Computed values

vanadium dioxide(R) by GGA-PBE -> total magnetic moment per atom 0.33 μB per atom